When Ge_Ga defect near the interface between amorphous Al₂O₃ and the amorphous InGa₃Zn₂O₈ beneath it (d = 0.6 Å from interface 1 into a-InGa₃Zn₂O₈, local coordination 4 × O) is calculated with HISS (remark: one site in one model; shallow levels aren't counted), the stable charge across the gap of amorphous InGa3Zn2O8 is 1 e.